HgSO4 [F-43m, cubic] | GGA-PBE (remark: doubtful: the cell is unstable against strain in DFT) | stiffness matrix element C11: 48.00 GPa | stiffness matrix element C12: 51.29 GPa | stiffness matrix element C44: -10.69 GPa
CoNiGe2 [Pmn21] | GGA-PBE (remark: doubtful: it includes the strain energy of another functional's geometry) | formation energy from the elements: -0.26 eV/atom
α-quartz SiO2 [P3121], -1% biaxial strain in the (0001) plane | BKS (force field) | total energy per atom referenced to zero strain: 0.753 meV/atom | mean in-plane stress σ∥ (positive = tensile): -0.923 GPa
Ni2PdIn3 [Cmmm, orthorhombic], (001) in-plane biaxial strain of +3% | rSCAN | electronic DOS in a window of about ±0.2 eV centered on the Fermi energy: 0.525 states/eV per atom | total energy per atom referenced to zero strain: 21.16 meV/atom | mean in-plane stress σ∥ (positive = tensile): 5.781 GPa
NaYSn2O6 [P4/mmm] | GGA-PBEsol | lattice parameter along the a axis: 3.982 Å | unit cell dimension c: 8.108 Å | ρ: 5.752 g/cm3 | average nearest-neighbor distance ⟨dNN⟩: 2.159 Å
BiSbTe2 [P3m1, trigonal] | PBE+D3(BJ) | lattice parameter along the a axis: 4.358 Å | unit cell dimension c: 23.63 Å | ρ: 7.510 g/cm3 | average nearest-neighbor distance ⟨dNN⟩: 3.059 Å
ScGe2SbTe5 [P3m1], +2.4% biaxial strain in the (0001) plane | GLLB-SC | conduction-band effective mass: 0.50 m_0
TiMoN2 [P-3m1, trigonal] | PET-OMat-S (machine-learned potential) (remark: without LO-TO splitting) | top zone-centre optical mode: 562 cm^-1